Simulation summary

When Sn2ZrS6 (P-3m1) (on the lattice of Sn2PtS6) is calculated with RPBE (remark: doubtful), the hole mass (harmonic mean over directions) is 0.546 m_e. When orthorhombic PbCaHf2O6 (Pmm2) is calculated with PBEsol, the hole mass (harmonic mean over directions) is 1.024 m_e. When CSi3O8 (C2/m) is calculated with revTPSS, the hole mass (harmonic mean over directions) is 1.441 m_e. When monoclinic ScYAl2N4 (Pm) is calculated with PBEsol, the hole mass (harmonic mean over directions) is 1.753 m_e. When tetragonal HfVO4 (P-4m2) is calculated with LDA+U (remark: doubtful), the hole mass (harmonic mean over directions) is 2.153 m_e. When moschelite (HgI) (I4/mmm) (+1.5% uniaxial strain along [100]) is calculated with BLYP+D3(BJ) (remark: doubtful: the gap is so narrow that the bands may be inverted), the hole mass (harmonic mean over directions) is 0.357 m_e. We ran PBE on Li2TaAsO6 (R-3) and found that its hole mass (harmonic mean over directions) is 2.553 m_e, its shear modulus (Hill average) is 112.4 GPa, its Young's modulus (Hill average) is 273.6 GPa, its elastic constant C11 is 297.5 GPa and its elastic constant C12 is 53.46 GPa. We ran PBE on tetragonal Pb2HfTiO6 (P4mm) (under biaxial strain of +2% in the (001) plane, other dimensions fixed) and found that its hole mass (harmonic mean over directions) is 0.623 m_e, its energy relative to the unstrained cell is 9.688 meV/atom and its mean in-plane stress, positive in tension is 5.625 GPa. We ran PBE on Li8GeO6 (R-3) (remark: doubtful) and found that its hole mass (harmonic mean over directions) is 1.371 m_e. We ran vdW-DF-cx on CuBiTeCl2 (Cmcm) and found that its hole mass (harmonic mean over directions) is 0.994 m_e. We ran optB88-vdW on rhombohedral Pb5SSe2Te2 (R3m) (remark: doubtful) and found that its hole mass (harmonic mean over directions) is 0.143 m_e. We ran PBE on a sheet of Bi5SbS9 and found that its hole mass (harmonic mean over directions) is 2.556 m_e. We ran PBE+D3 on orthorhombic ordered SnS1.5Se0.5 (Ima2) ((001) in-plane biaxial strain of -1%) (remark: doubtful) and found that its hole mass (harmonic mean over directions) is 0.759 m_e. When monoclinic GaAl7As4Sb4 (Cm) ((100) in-plane biaxial strain of +3%) is calculated with PBEsol (remark: doubtful: the gap is so narrow that the bands may be inverted), the hole mass (harmonic mean over directions) is 0.140 m_e. When tetragonal Tl2CdTiTe4 (I-42m) is calculated with WC, the hole mass (harmonic mean over directions) is 0.616 m_e. When SrFe2P4O14 (P-1) (-1.5% biaxial strain in the (001) plane) is calculated with PBEsol (remark: not the ground state; doubtful), the hole mass (harmonic mean over directions) is 1.535 m_e. When monoclinic Lu4AlNbO10 (Cc) (under biaxial strain of +4.5% in the (001) plane, other dimensions fixed) is calculated with PBE, the hole mass (harmonic mean over directions) is 6.142 m_e and the mean in-plane stress, positive in tension is 5.977 GPa. We ran mBJ on high-temperature Ru2Ge3 and found that its hole mass (harmonic mean over directions) is 0.258 m_e. When rhombohedral InAlO3 (R32) ((0001) in-plane biaxial strain of -0.5%) is calculated with revPBE+D3(BJ) (remark: doubtful), the hole mass (harmonic mean over directions) is 1.802 m_e. When rhombohedral Hf3Si3N8 (R-3m) is calculated with GLLB-SC, the hole mass (harmonic mean over directions) is 0.742 m_e. We ran PW91 on trigonal ordered In0.5Ga0.5N (P3m1) (strained +3.6% in shear between [0001] and [1-100]) and found that its hole mass (harmonic mean over directions) is 0.164 m_e. We ran PBE on orthorhombic ScTaO4 (Cmc2_1) (remark: doubtful) and found that its hole mass (harmonic mean over directions) is 1.437 m_e. When rhombohedral Cs2O (R-3m) (strained +3% in shear between [0001] and [1-100]) is calculated with PBE (remark: doubtful), the hole mass (harmonic mean over directions) is 3.535 m_e. When rhombohedral ordered Mg0.4Zn0.6S (R3m) ((0001) in-plane biaxial strain of -3%) is calculated with PBE, the hole mass (harmonic mean over directions) is 0.524 m_e. We ran PBE on monoclinic Co2SbAsS2 (P2_1) ((001) in-plane biaxial strain of +1.6%) and found that its hole mass (harmonic mean over directions) is 0.549 m_e, its energy relative to the unstrained cell is 7.074 meV/atom and its mean in-plane stress, positive in tension is 4.500 GPa. We ran LDA on cubic CdSc2O4 (Fd-3m) (remark: doubtful) and found that its hole mass (harmonic mean over directions) is 0.866 m_e. When ZnCdTe2 (P3m1) is calculated with PBE, the hole mass (harmonic mean over directions) is 0.216 m_e. We ran revPBE on Sr2HfTiO6 (Amm2) (-3% biaxial strain in the (001) plane) (remark: doubtful) and found that its hole mass (harmonic mean over directions) is 1.389 m_e. When MgO (Fm-3m) (+1% uniaxial strain along [111]) is calculated with r2SCAN, the hole mass (harmonic mean over directions) is 0.910 m_e. We ran LDA on KLiCu2Te2 (P-3m1) and found that its hole mass (harmonic mean over directions) is 0.207 m_e. We ran PBE on a sheet of InCl (keeping the InBr lattice) and found that its hole mass (harmonic mean over directions) is 0.701 m_e. When monoclinic Ga3PAs2 (Cc) ((010) in-plane biaxial strain of +2.25%) is calculated with PBEsol, the hole mass (harmonic mean over directions) is 0.088 m_e, the energy relative to the unstrained cell is 10.39 meV/atom and the mean in-plane stress, positive in tension is 3.433 GPa.